hydroxylated α-Al2O3(0001) surface with 15.3 bridging OH groups per nm², those unreacted O-H bonds that were held in place (14 per cell) around the step O-SiMe3* + ZnEt2 → O-ZnEt* + SiMe3Et (earlier: SiMe3(NMe2) binds at O-H and loses NMe2 as HNMe2), cell covering 1.4 square nanometres
functional: finite-field PBEsol
remark: not checked against measurements; another conformer than in r2SCAN+rVV10; the product may have lower forms; each bond is taken as a local mode
total IR absorption intensity of these bonds' stretches in the step's product state (E-field along the surface normal): 87 km/mol

otherwise H-covered Si(110), those unreacted Ge-H bonds that were held in place (1 per cell) around the step SiH3* → SiH* + H2(g) (at two bonded surface atoms (Ge-SiH3 and Ge-H)), 1.3 nm² cell
functional: finite-field PBEsol
remark: not checked against measurements; each bond is taken as a local mode
ΣI_IR of their stretches (before the step, E ∥ surface normal): 10 km/mol